Q: What does DFT-PBEsol give for PdF4 [Fdd2, orthorhombic] (biaxially strained by +0.8% in the (001) plane) (remark: doubtful)?
A: The static εr is 5.9.